Calculated properties

gas-phase dissociation PH2(SiMe3)⁺ → PH2 + SiMe3⁺ by ωB97M-V//ωB97X-D3(BJ) (remark: not checked against measurements) -> dissociation energy (T = 0 K) 1.05 eV
sapphire (Al2O3), nitrogen interstitial defect (N_i), most stable configuration of each charge state by r2SCAN (remark: not checked against measurements) -> charge-state -1 relaxation volume, Fermi level pinned to the valence band edge 9.8 Å3, Ω_rel for q = -1 with EF at the conduction-band minimum 1.8 Å3, sensitivity of the defect formation energy to biaxial tensile strain in the (001) plane, charge state -1, electron chemical potential at the VBM -336 meV/%, minimum ∂E_form/∂ε over orientations, uniaxial tension along [100] with lateral relaxation, charge state -1, Fermi level at Ev -169 meV/%, formation energy change per unit tensile strain under [100] uniaxial stress, highest value over orientations, q = -1, EF at the valence band maximum -78 meV/%
wurtzite ZnO with Mg on 66.7% of the cation sites, (0001) film at -1% biaxial strain, one quasi-random Mg32Zn16O48 cell, uniform polarization reversal through the layered hexagonal structure by PBEsol (remark: not checked against measurements) -> polarization switching barrier 195.5 meV per formula unit, total energy change on polarization reversal with the dopant configuration frozen -0.3 meV per formula unit
reaction Ir(MeCp)(chd)(g) + 3/4 HCHO(g) → Ir(s) + cyclo[C(CH2)CHCHCHCH](g) + C6H6(g) + 3/4 CH4(g) + 3/4 H2O(g), chd: 1,3-cyclohexadiene by ωB97M(2) with measured sublimation enthalpies (remark: the same calculation in ωB97M-V missed its lab check) -> enthalpy of reaction at 298 K 0.09 eV
antipolar ZrO2 (orthorhombic, Pbca, No. 61) with an overall Ce cation-site occupancy of 6.25% and dopants filling consecutive cation planes in sequence parallel to the polar phase's ac plane, relaxed lattice, Zr30Ce2O64 simulation cell by HSE06 on r²SCAN+rVV10 geometries (remark: not checked against measurements) -> relative energy with respect to the ferroelectric Pca2_1 phase -4.3 meV per formula unit
amorphous SiO2 with 4.1 OH per nm², band of the rock of CH3 bonded to N (mixed with the antisymmetric deformation of CH3 bonded to N; the highest in wavenumber of 3 such; 2 modes per cell) at the reacting site before the step O-H* + O-Hf(C5H5)(NMe2)2* → (O)2Hf(C5H5)(NMe2)* + HNMe2 (earlier: HfCp(NMe2)3 binds at O-H and loses NMe2 as HNMe2), 1.5 nm² cell by r²SCAN+rVV10 (remark: such values missed their lab check in r2SCAN+rVV10; one small patch, and a learned potential made the glass) -> ω_harm (lowest mode of the band) 1255 1/cm, harmonic wavenumber of the highest mode in the band 1281 1/cm
layered hexagonal phase of Al0.75Sc0.25N with a gallium cation fraction of 8.33%, constrained to stay flat, in-plane lattice fixed to that of wurtzite (0001) at +3% biaxial strain, one Al32Sc12Ga4N48 special quasirandom structure by r²SCAN+rVV10 (remark: not checked against measurements) -> unit-cell edge length a 3.320 Å, unit-cell dimension along the c axis 4.373 Å
diamond-cubic Ge, silicon interstitial defect (Si_i), dopant-favourable growth limit, μ_Si − μ_Si(elemental) = 0 eV by r²SCAN with HSE06 band edges (remark: an unsure finite-size correction; a lower state may be missing; not checked against measurements) -> defect formation energy at the valence band maximum (q = +2) 3.52 eV, defect formation energy at the valence band maximum (q = +1) 3.88 eV, defect formation energy at the valence band maximum (q = 0) 4.02 eV, defect formation energy at the valence band maximum (q = -1) 4.87 eV, defect formation energy at the valence band maximum (q = -2) 6.04 eV, energy of defect formation with the Fermi level at the gap centre 4.02 eV
the reaction Si3H8* → SiH3SiH2SiH2* + H* on Si-terminated Mo3Si(110) by RPBE//rev-vdW-DF2 (remark: it probably has a faster way to split) -> reaction barrier measured from the adsorbed reactant 0.17 eV, ETS relative to the gas-phase reactant -0.78 eV
β-Si3N4(0001) covered with NH2 (6.0 nm⁻²) and NH (6.0 nm⁻²), band of the scissor of NH2 bonded to Mo (one mode per cell) at the reacting site after the step N-MoF5* + NH3 → N-MoF4(NH2)* + HF (earlier: MoF6 binds at N-H and loses F as HF; one surface proton had also moved), cell area 1.5 nm² by r²SCAN+rVV10 (remark: not checked against measurements; the product may have lower forms) -> absolute IR intensity A per cell (E-field perpendicular to the surface) 11 km/mol
Σ3 (11-1)/(-1-15) [1-10] asymmetric tilt grain boundary in rhodium, fcc phase by r2SCAN -> minimum Rh-Rh internuclear distance 2.49 Å
hydroxylated wurtzite ZnO(0001), with 5.6 bridging OH per nm², reaction O-H* + Hf(NMe2)4 → O-Hf(NMe2)3* + HNMe2 (Hf(NMe2)4 = tetrakis(dimethylamido)hafnium), 1.08 nm² cell, gas at 10 Pa by transition-state theory on optB88-vdW//r²SCAN+rVV10 (remark: r2SCAN+rVV10 missed its lab check on sticking probabilities; crowded by its periodic images; the polar slab has an unscreened field) -> log10 of the reverse rate constant in s⁻¹ at 250 °C 6.1, log10 of the reactive sticking probability at 250 °C 0.0
slab model of the orthorhombic Pca21 HfO2 (111) surface (free-standing, 2 cation layers), polarized along c, with OH⁻ and H⁺ bound to the positive and negative surfaces respectively, each at a coverage of 1 per 45 Å² by HSE06 on r²SCAN+rVV10 geometries (remark: not checked against measurements; sensitive to the arrangement of H; the k-mesh can miss a band edge) -> ionization potential (IP) on the positive-polarization side 7.80 eV, E_vac − E_VBM at the negative polar surface 6.98 eV, E_vac − E_CBM at the positive polar face 2.24 eV, EA of the negatively polarized surface 1.41 eV, calculated E_gap (counting any surface states) 5.6 eV
In-Zn-O in the amorphous phase (In:Zn at. ratio 2:1), O atom (neighbours Zn at 2.01 Å (which has 4 O), In at 2.11 Å (5 O), In at 2.11 Å (6 O); 2.48 Å from the defect) at an O vacancy holding one H (charge -1; as H on metal; the missing O was bonded to 3 In and 1 Zn; nearest metals Zn at 1.8 Å, In at 1.8 Å, In at 2.2 Å, Zn at 2.9 Å and In at 3.2 Å) by r2SCAN (remark: not checked against measurements; a learned potential made the glass; it may ionize in a larger cell; metals trap two of the electrons, and in HSE06 such forms are almost never as stable as charge +1; without the cell's charged background, about 0.2 eV higher per unit of positive charge; with the core hole its sign may differ) -> initial-state O 1s core-level binding energy shift relative to the O average in the defect-free film -0.70 eV, initial-state ΔBE(O 1s) vs. the same atom without the defect -0.73 eV
wurtzite-type GaN with scandium substituted on 16.7% of the cation sites, (0001) film, εxx = εyy = +3%, single SQS cell (Ga40Sc8N48) by r²SCAN+rVV10 (remark: not checked against measurements) -> κ⊥ (static, perpendicular to c, fixed strain) 11.01, ε33^S (static) 12.96
gas-phase electron-impact dissociative ionization e + SeOCl2 → SeCl2⁺ + O + 2e by CCSD(T)//ωB97X-D3(BJ) (remark: not checked against measurements) -> minimum energy thermochemically required for the reaction at 0 K 12.97 eV
(Al_Hf, V_O) defect pair at the 180° domain wall parallel to (010) in the polar orthorhombic Pca2₁ phase of HfO2, X2^- mode changes sign across the DW, polar layers unshifted (locally Pbca), q = +1, pair at (0, 0, 0) and (-0.25, -0.25, 0.25) in the nonpolar reference cell, O_3c site, 1 pair/53 Å² of DW, DW motion by O shifts across the cation plane by PBEsol on r²SCAN+rVV10 geometries (remark: not checked against measurements; the wall slides freely from some places; a lower path may be missing; uncorrected for its images' field, which can attract the wall) -> Ea for domain-wall motion past the defect (overall, easy direction) 0.994 eV, Ea for domain-wall motion past the defect (overall, hard direction) 0.995 eV
Mo(110)/wz-GaN(0001)/Mo(110) heterostructure under short-circuit conditions, 8 cation planes thick, bcc Mo strained to fit the film, abrupt single-domain model, planes counted from the interface that the polarization points away from by r²SCAN+rVV10 (remark: not checked against measurements) -> out-of-plane polar offset Δz(cation–anion) at cation plane 7 0.65 Å, out-of-plane polar offset Δz(cation–anion) at cation plane 8 0.71 Å
OH⁻ attack on a Zr(OH)3-OZr(OH)3 cluster representing ZrO2 with Zr–O bond rupture in aqueous medium, microsolvated by 3 additional H2O, c(etchant) = 1 mol/L, bond hydrolysis by PBE0-D3(BJ)/SMD//B3LYP-D4 (remark: this method missed its lab check; includes the metal's uptake of water; the metal may hold too few waters; forms with a further bridge, which can be much lower, were left out) -> Gibbs free energy of the reactant complex relative to the separated reactants at 25 °C -67.5 kJ/mol, ΔGTS relative to the free reactants for Zr–O bond scission at 25 °C -27.4 kJ/mol, G(product complex) − G(separated reactants) at 25 °C -49.8 kJ/mol
dissociation of TiClBr3 into TiClBr2 and Br in the gas phase by r²SCAN-D4//ωB97X-D3(BJ) (remark: not checked against measurements) -> energy required to break the bond at T = 0 K 3.52 eV
oxygen vacancy (V_O) close to the interface between amorphous Al2O3 and amorphous In3GaZn2O8, site in the amorphous In3GaZn2O8 film, 2.6 Å off interface 1, bonds to 3 indium and 1 zinc by HSE06 (remark: one site in one model; the defect moves or rebonds away from this site) -> spin-only total magnetic moment of the supercell, charge state +2 0.00 Bohr magnetons, closest Zn···In approach across the vacancy at charge state +2 3.46 Å
decomposition of adsorbed SiF3N(CH3)2 to adsorbed N(CH3)2 and adsorbed SiF3 on Co/Si-terminated CoSi(100) by rev-vdW-DF2 (remark: the saddle is mainly another motion than the bond's breaking) -> length of the breaking N-Si bond in the transition state 1.90 Å, rigid-slab imaginary frequency at the first-order saddle point, given as a positive number 49 1/cm, Q_ads^TS (Bader, net) -0.42 e, zero-point vibrational energy correction to the forward reaction barrier -0.05 eV
N(CH3)2(ads) on TiSi2(021) (C49 structure, Si termination, a < c < b) by rev-vdW-DF2 -> total net Bader charge summed over the adsorbate atoms -0.75 e, ΔΦ upon adsorption (1 adsorbate per 1.36 nm²) -0.49 eV, highest harmonic vibrational frequency of the adsorbate 3009 1/cm
Lu5Ir2 (C2/c), r2SCAN-relaxed structure, b < c < a by PBEsol -> ρ×λ figure of merit (constant mean free path, from the isotropic average of the conductivity tensor) 28.9 ×10⁻¹⁶ Ω m²
WO3(001) (monoclinic, clean surface), ordered monolayer of the sulfonic acid C8H18O3S (R-SO3H → RSO3* + H*, R = octyl, H* on a surface anion), Γ = 3.69 molecules nm⁻², 2/cell by optB88-vdW on rev-vdW-DF2 geometries (remark: this kind of calculation missed its lab check; such changes were mostly too negative) -> Φ_coated − Φ_uncoated (step in E_vac at zero band bending) -0.36 eV
cuprite Cu2O, vacancy–hydrogen complex (v_O–H_i), charge +1, D2d but nearly Td symmetry by r2SCAN (remark: the H fills the vacancy) -> H–Cu separation averaged over 4 neighbours of the defect's hydrogen atom (72-site supercell, single-k-point sampling) 1.629 Å, net μ_spin 0 Bohr magnetons
vapor-phase ligand metathesis of HfCl4 with SiH2I2 giving HfCl3I and SiH2ClI by r²SCAN-D4//ωB97X-D3(BJ) (remark: not checked against measurements) -> ΔH of reaction at 298 K 3.7 kJ/mol
CaCoSi (P4/nmm), crystal structure from r2SCAN by HSE06 (remark: without dispersion, so weakly bound layers or chains may lie too far apart) -> average Fermi velocity 6.21 ×10⁵ m/s
bare anatase TiO2(101), top Ti atom (originally bonded to 5 O) carrying 4 hfac (the surface has 4 H on its O atoms), 1.55 nm² cell by r²SCAN+rVV10 (remark: a state may be metastable; crowded by its periodic images) -> net Bader charge on the Ti atom 2.38 e, summed ligand Bader charge -2.72 e, displacement of the Ti atom away from the surface 2.90 Å, length of the shortest bond between Ti and a surface atom 1.86 Å, number of remaining Ti–surface bonds 1
gaseous Si(NMe2)(OMe)2, name: (dimethylamido)dimethoxosilicon by ωB97M-V//ωB97X-D3(BJ) (remark: not checked against measurements) -> first vertical ionization energy 7.06 eV, IE_ad 5.51 eV, EA_vert 0.46 eV, electron affinity (adiabatic) 1.38 eV, vertical detachment energy (VDE) of the anion 2.18 eV
isolated Co adatom on an unsupported hBN monolayer by HSE06 (remark: such values missed their lab check) -> transition level ε(0/+) measured from the VBM 1.92 eV, (+1/0) charge transition level relative to the vacuum level -4.64 eV, transition level ε(-/0) measured from the VBM 4.92 eV, (0/-1) charge transition level relative to the vacuum level -1.65 eV
wurtzite BeO (P63mc), H on O's site, charge -1, H relaxed off the site, like an interstitial beside a vacancy, no free-carrier scattering, 1e20 defects/cm³, averaged over directions by HSE06 (partly with r²SCAN force constants) + T-matrix and Boltzmann transport (remark: the same calculation in r2SCAN missed its lab check on dopants that give free carriers; the defect's scattering is probably a little low) -> phonon heat conductivity at a temperature of 200 K 243 W/mK, phonon heat conductivity at a temperature of 400 K 135 W/mK, phonon heat conductivity at a temperature of 600 K 97.8 W/mK